{"compound": "non-crystalline In-Zn oxide of metal composition In:Zn = 1:5", "system": "O atom (bonded to 2 In and 2 Zn; to 2 In and 1 Zn without the defect; 3.75 Å from the defect) at interstitial H (charge +1; as a hydroxyl; nearest metals Zn at 2.4 Å, Zn at 2.4 Å, Zn at 2.5 Å, In at 2.7 Å and Zn at 2.7 Å)", "method": "DFT-r2SCAN", "remark": "such values missed their lab check; a learned potential made the glass", "C_Q (e²qQ/h) of ¹⁷O [MHz]": -3.17, "ηQ": 0.35}
{"compound": "amorphous Ga-Zn oxide (Ga:Zn = 2:1)", "system": "O atom (bonded to 2 Ga and 2 Zn; 2.41 Å from the defect) at an O vacancy holding two H (charge 0; as two H on metals; the missing O was bonded to 2 Ga and 2 Zn; nearest metals Ga at 2.2 Å, Ga at 2.4 Å, Zn at 2.5 Å, Zn at 2.6 Å and Ga at 3.6 Å)", "method": "DFT-r2SCAN", "remark": "such values missed their lab check; a learned potential made the glass", "C_Q (e²qQ/h) of ¹⁷O [MHz]": 1.91, "ηQ": 0.78}
{"compound": "amorphous In-Ga-Zn oxide (In:Ga:Zn = 5:1:3)", "system": "O atom (bonded to 2 In and 2 Zn; 3.32 Å from the defect) at an O vacancy holding one H (charge +1; as H on metal; the missing O was bonded to 3 In and 1 Zn; nearest metals Zn at 1.9 Å, In at 2.1 Å, In at 2.2 Å, In at 2.8 Å and Zn at 3.0 Å)", "method": "DFT-r2SCAN", "remark": "such values missed their lab check; a learned potential made the glass", "C_Q (e²qQ/h) of ¹⁷O [MHz]": 2.55, "ηQ": 0.30}
{"compound": "non-crystalline In-Ga oxide of metal composition In:Ga = 1:5", "system": "O atom (bonded to 1 In and 2 Ga; 3.89 Å from the defect) at an O vacancy with two H 3.9 and 4.1 Å away (charge 0; as two H on metals; the missing O was bonded to 3 Ga; the metals nearest to the vacant site are Ga at 2.1 Å, Ga at 2.1 Å, Ga at 2.8 Å, Ga at 2.9 Å and Ga at 2.9 Å)", "method": "LAK on r2SCAN geometries", "remark": "such values missed their lab check; a learned potential made the glass; includes a lasting rearrangement of the glass", "C_Q (e²qQ/h) of ¹⁷O [MHz]": 5.83}